| Crystal | Space group | Theory | Remark | Electronic DOS in a window of about ±0.2 eV centered on the Fermi energy [states/eV per atom] |
|---|---|---|---|---|
| W5Mo3 | R32 | optB88-vdW | doubtful | 0.417 |